DFT results

- Ca5Zn4Ga (P4/mmm): r²SCAN calculated band gap 0.00 eV